- NiZrTe$_2$ (No. 64): r2SCAN+rVV10 energy of formation -0.80 eV per atom
- Cu$_2$CdSiSe$_2$S$_2$ (No. 5): r²SCAN energy of formation -0.55 eV per atom